Simulation summary

Compound	Space group	System	Theory	Result	experiment
Al₂Ge₂Te₅	P-3m1	-	r2SCAN+D4	theoretical density 5.10 g/cm^3; signed distance to the hull of all other phases (positive above) 60 meV/atom	-
Y3Nb6C8	P-31m	-	r²SCAN	theoretical density 6.76 g/cm^3; cohesive energy per atom 7.13 eV atom⁻¹; electronic DOS g(EF) 0.281 per eV per atom	-
TlNb₄Hf₄Si₈Sb₄Te₄	Cmmm	-	r²SCAN	theoretical density 7.71 g/cm^3; signed distance to the hull of all other phases (positive above) 38 meV/atom; cohesive energy per atom 4.99 eV atom⁻¹; electronic DOS g(EF) 0.21 per eV per atom	-
NiK₂O₂	I4/mmm	-	r²SCAN	theoretical density 2.86 g/cm^3; signed distance to the hull of all other phases (positive above) -28 meV/atom; cohesive energy per atom 3.74 eV atom⁻¹	-
Zr₅Sb₃O	P6₃/mcm	-	r²SCAN	theoretical density 7.88 g/cm^3; cohesive energy per atom 5.55 eV atom⁻¹; electronic DOS g(EF) 0.411 per eV per atom	-
Sc₅Se₆S₂	R-3m	-	r2SCAN+rVV10	theoretical density 4.13 g/cm^3; signed distance to the hull of all other phases (positive above) 104 meV/atom; cohesive energy per atom 5.20 eV atom⁻¹; electronic DOS g(EF) 0.36 per eV per atom	-
RbHfAsS	P21/m	-	r²SCAN	theoretical density 6.00 g/cm^3; signed distance to the hull of all other phases (positive above) 30 meV/atom; cohesive energy per atom 4.56 eV atom⁻¹	-
YPtSn	F-43m	-	PBEsol	theoretical density 9.45 g/cm^3; electronic DOS g(EF) 1.09 per eV per atom	-
Au₅Ta₆C₄	R-3m	-	r²SCAN	theoretical density 16.24 g/cm^3; signed distance to the hull of all other phases (positive above) 33 meV/atom; cohesive energy per atom 6.79 eV atom⁻¹; electronic DOS g(EF) 0.46 per eV per atom	-
Nb₂SrO₄	Pbcm	no spin	r²SCAN	theoretical density 5.97 g/cm^3; cohesive energy per atom 6.61 eV atom⁻¹	-
In₅LiSe₈	Pmma	-	r2SCAN+rVV10	theoretical density 5.56 g/cm^3; cohesive energy per atom 3.39 eV atom⁻¹	-
WLuN₃	Pbcn	-	r²SCAN	theoretical density 8.85 g/cm^3; signed distance to the hull of all other phases (positive above) -81 meV/atom; cohesive energy per atom 6.50 eV atom⁻¹	-
Li6InN3	C2/m	-	r²SCAN	theoretical density 3.41 g/cm^3; cohesive energy per atom 3.06 eV atom⁻¹	-
spinel Ni₂GeO₄	-	-	r2SCAN+U+rVV10	theoretical density 6.08 g/cm^3; signed distance to the hull of all other phases (positive above) -43 meV/atom	-
Sm2Pt3Ge5	Ibam	-	r²SCAN	theoretical density 10.98 g/cm^3; signed distance to the hull of all other phases (positive above) 20 meV/atom; electronic DOS g(EF) 0.25 per eV per atom	-
Sc₂YCsTe₄	R-3m	-	r²SCAN	theoretical density 5.33 g/cm^3; signed distance to the hull of all other phases (positive above) 43 meV/atom; cohesive energy per atom 4.20 eV atom⁻¹; electronic DOS g(EF) 0.36 per eV per atom	-
Ru₃LaSi₂	P6/mmm	-	r²SCAN	theoretical density 8.27 g/cm^3; signed distance to the hull of all other phases (positive above) 94 meV/atom; cohesive energy per atom 6.05 eV atom⁻¹; electronic DOS g(EF) 0.26 per eV per atom	-
Ta₈RbC₄Se₈	P3m1	-	r²SCAN	theoretical density 8.19 g/cm^3; signed distance to the hull of all other phases (positive above) 11 meV/atom; cohesive energy per atom 6.43 eV atom⁻¹; electronic DOS g(EF) 0.26 per eV per atom	-
Au₂Zr₂HfN₂	R-3m	-	r²SCAN	theoretical density 12.08 g/cm^3; signed distance to the hull of all other phases (positive above) 175 meV/atom; cohesive energy per atom 6.10 eV atom⁻¹; electronic DOS g(EF) 0.35 per eV per atom	-
TiCeO₄	I4₁/a	-	r2SCAN+U	theoretical density 5.67 g/cm^3; signed distance to the hull of all other phases (positive above) 53 meV/atom	-
In₂SrS₄	Pnma	-	r2SCAN+rVV10	theoretical density 4.74 g/cm^3; signed distance to the hull of all other phases (positive above) -46 meV/atom; cohesive energy per atom 4.10 eV atom⁻¹	-
BeZnGe₂N₄	Pc	-	r²SCAN	theoretical density 5.59 g/cm^3; signed distance to the hull of all other phases (positive above) 23 meV/atom; cohesive energy per atom 4.55 eV atom⁻¹	-
RuV₂	I4/mmm	-	r²SCAN	theoretical density 8.52 g/cm^3; signed distance to the hull of all other phases (positive above) -10 meV/atom; cohesive energy per atom 5.57 eV atom⁻¹; electronic DOS g(EF) 0.67 per eV per atom	-
Cu2ZnSiS4	Cmcm	-	r²SCAN	theoretical density 3.83 g/cm^3; signed distance to the hull of all other phases (positive above) 57 meV/atom; cohesive energy per atom 3.84 eV atom⁻¹	Cu2ZnSiS4 (orthorhombic wurtz-stannite, Pmn21): density = 3.97 g/cm³ (calculated from X-ray cell)